Computed values

compound, space group, system, functional, result, experiment
In4N2PSb, Cm, +2% biaxial strain in the (001) plane, PET-OMat-S (machine-learned potential), strain-induced change in total energy 4.514 meV per atom; mean biaxial stress (tension positive) 1.565 GPa, -
Nb₂TiC, "P6₃/mmc, No. 194", -, r²SCAN+rVV10, DOS within ~0.2 eV of EF 1.099 states/eV per atom, -
Ca₂CdZnO₄, "Pm, No. 6", -, DFT-LDA, hole effective mass mh* harmonically averaged over directions 1.322 m_0, -
umangite (Cu₃Se₂), -, -, r²SCAN, lattice parameter along the a axis 6.333 Å; cell length c 4.327 Å; ρ 6.671 g cm⁻³; mean distance to the closest neighbouring atom 2.435 Å, "a = 6.402, c = 4.276 Å (umangite, tetragonal), density = 6.604 g/cm³ (umangite, tetragonal, 298 K, natural mineral)"